Simulation summary

Formula  Case  Functional  Remark  Result
the gas-phase reaction TeH(NiPr2) → Te + HNiPr2  -  PBE0-D3(BJ)  -  imaginary frequency of the transition state (absolute value) 1432 cm-1; interatomic distance between tellurium and hydrogen in the transition state, for the bond that breaks 1.736 Å; interatomic distance between tellurium and nitrogen in the transition state, for the bond that breaks 2.172 Å; length of the incipient N-H bond at the first-order saddle point 1.555 Å
the gas-phase reaction InEt3 + H2S → InEt2(SH) + C2H6  -  PBE0-D3(BJ)  -  imaginary frequency of the transition state (absolute value) 983 cm-1; interatomic distance between sulfur and hydrogen in the transition state, for the bond that breaks 1.561 Å; interatomic distance between indium and carbon in the transition state, for the bond that breaks 2.368 Å; length of the incipient C-H bond at the first-order saddle point 1.592 Å; length of the incipient In-S bond at the first-order saddle point 2.750 Å
gas-phase reaction Ga(OEt) → Ga(OH) + C2H4  -  PBE0-D3(BJ)  -  imaginary frequency of the transition state (absolute value) 1947 cm-1; interatomic distance between carbon and hydrogen in the transition state, for the bond that breaks 1.435 Å; interatomic distance between oxygen and carbon in the transition state, for the bond that breaks 1.824 Å; length of the incipient O-H bond at the first-order saddle point 1.229 Å
gas-phase reaction TiI4 + H2 → TiHI3 + HI  -  PBE0-D3(BJ)  -  imaginary frequency of the transition state (absolute value) 62 cm-1; d‡(H···H), breaking bond 1.388 Å; interatomic distance between titanium and iodine in the transition state, for the bond that breaks 3.709 Å; length of the incipient I-H bond at the first-order saddle point 1.681 Å; length of the incipient Ti-H bond at the first-order saddle point 1.697 Å
the gas-phase reaction Si(vinyl)Cl3 → SiHCl3 + C2H2  -  PBE0-D3(BJ)  -  imaginary frequency of the transition state (absolute value) 666 cm-1; interatomic distance between carbon and hydrogen in the transition state, for the bond that breaks 1.648 Å; interatomic distance between silicon and carbon in the transition state, for the bond that breaks 2.080 Å; length of the incipient Si-H bond at the first-order saddle point 1.539 Å
the gas-phase reaction Ni(Me-amd)2 → Ni(CH3NC(CH3)NCH2) + HMe-amd  HMe-amd: N,N'-dimethylacetamidine, Me-amd: N,N'-dimethylacetamidinate  PBE0-D3(BJ)  a bond opens before this saddle, over an unknown barrier  imaginary frequency of the transition state (magnitude) 922 cm-1; C-H separation at the saddle point for the dissociating bond 1.375 Å; Ni-N separation at the saddle point for the dissociating bond 2.813 Å; transition-state N–H distance for the bond being formed 1.576 Å
gas-phase reaction Mo(NtBu)2(OiPr)2 → Mo(NtBu)2(OH)(OiPr) + propene  -  PBE0-D3(BJ)  -  imaginary frequency of the transition state (absolute value) 1529 cm-1; interatomic distance between carbon and hydrogen in the transition state, for the bond that breaks 1.276 Å; interatomic distance between oxygen and carbon in the transition state, for the bond that breaks 2.122 Å; length of the incipient O-H bond at the first-order saddle point 1.392 Å
gas-phase reaction Pt(Me-amd)2 + H2O → Pt(OH)(Me-amd) + HMe-amd  Me-amd: N,N'-dimethylacetamidinato  PBE0-D3(BJ)  -  imaginary frequency of the transition state (absolute value) 194 cm-1; interatomic distance between oxygen and hydrogen in the transition state, for the bond that breaks 0.998 Å; interatomic distance between platinum and nitrogen in the transition state, for the bond that breaks 2.630 Å; length of the incipient N-H bond at the first-order saddle point 1.684 Å; length of the incipient Pt-O bond at the first-order saddle point 2.613 Å
gas-phase reaction PdCp(allyl) + H2O → Pd(allyl)(OH) + CpH  -  PBE0-D3(BJ)  -  imaginary frequency of the transition state (absolute value) 802 cm-1; interatomic distance between oxygen and hydrogen in the transition state, for the bond that breaks 1.380 Å; interatomic distance between palladium and carbon in the transition state, for the bond that breaks 3.089 Å; length of the incipient C-H bond at the first-order saddle point 1.265 Å; length of the incipient Pd-O bond at the first-order saddle point 2.051 Å
gas-phase reaction In(OtBu)3 + H2O → In(OH)(OtBu)2 + tBuOH  -  PBE0-D3(BJ)  -  imaginary frequency of the transition state (absolute value) 917 cm-1; interatomic distance between oxygen and hydrogen in the transition state, for the bond that breaks 1.205 Å; interatomic distance between indium and oxygen in the transition state, for the bond that breaks 2.139 Å; length of the incipient O-H bond at the first-order saddle point 1.229 Å; length of the incipient In-O bond at the first-order saddle point 2.171 Å
gas-phase reaction V(NEt2)4 → VH(NEt2)3 + EtN=CHMe  -  PBE0-D3(BJ)  -  imaginary frequency of the transition state (absolute value) 193 cm-1; interatomic distance between carbon and hydrogen in the transition state, for the bond that breaks 1.884 Å; interatomic distance between vanadium and nitrogen in the transition state, for the bond that breaks 2.434 Å; length of the incipient V-H bond at the first-order saddle point 1.716 Å
the gas-phase reaction Ga(OtBu)3 + H2O → Ga(OH)(OtBu)2 + tBuOH  -  PBE0-D3(BJ)  -  imaginary frequency of the transition state (absolute value) 1022 cm-1; interatomic distance between oxygen and hydrogen in the transition state, for the bond that breaks 1.213 Å; interatomic distance between gallium and oxygen in the transition state, for the bond that breaks 1.933 Å; length of the incipient O-H bond at the first-order saddle point 1.229 Å; length of the incipient Ga-O bond at the first-order saddle point 1.964 Å
gas-phase reaction BMe2(NEt2) → BHMe2 + EtN=CHMe  -  PBE0-D3(BJ)  -  imaginary frequency of the transition state (absolute value) 273 cm-1; interatomic distance between carbon and hydrogen in the transition state, for the bond that breaks 2.034 Å; interatomic distance between boron and nitrogen in the transition state, for the bond that breaks 1.864 Å; length of the incipient B-H bond at the first-order saddle point 1.236 Å
the gas-phase reaction Ir(MeCp)(cod) → IrH(cod) + cyclo[C(CH2)CHCHCHCH]  cod: 1,5-cyclooctadiene  PBE0-D3(BJ)  -  imaginary frequency of the transition state (magnitude) 1685 cm-1; C-H separation at the saddle point for the dissociating bond 1.752 Å; Ir-C separation at the saddle point for the dissociating bond 2.192 Å; transition-state Ir–H distance for the bond being formed 1.746 Å
gas-phase reaction Ir(dmap)3 + H2O → Ir(OH)(dmap)2 + Hdmap  dmap: 1-dimethylamino-2-propoxo  PBE0-D3(BJ)  -  imaginary frequency of the transition state (absolute value) 783 cm-1; interatomic distance between oxygen and hydrogen in the transition state, for the bond that breaks 1.175 Å; interatomic distance between iridium and oxygen in the transition state, for the bond that breaks 2.117 Å; length of the incipient O-H bond at the first-order saddle point 1.260 Å; length of the incipient Ir-O bond at the first-order saddle point 2.076 Å
gas-phase reaction GaH2(nPr) → GaH3 + propene  -  PBE0-D3(BJ)  -  imaginary frequency of the transition state (absolute value) 775 cm-1; interatomic distance between carbon and hydrogen in the transition state, for the bond that breaks 1.697 Å; interatomic distance between gallium and carbon in the transition state, for the bond that breaks 2.137 Å; length of the incipient Ga-H bond at the first-order saddle point 1.657 Å